C40 TiSi2 in P6222, (10-11) surface, ending in half a plane of Si over Si by r²SCAN => surface energy 1.60 J/m2
(10-14) FeTi2P3O12 surface in R-3c, top layer O, then TiO by r²SCAN => surface energy 0.58 J/m2